Computed values

[r2SCAN+rVV10] Ca2Si3GeO10 (P-1): E_mix (ref. CaGe2O5 and CaSi2O5, both C2/c) = -18.15 meV/atom